Formula & Case & Functional & Hirshfeld charge on the Cd atom [e] & Hirshfeld charge on the Cl atom [e] \\
\hline
gaseous CdCl⁺ & singlet, cation of: cadmium monochloride & ωB97X-D3(BJ) & 1.10 & -0.10 \\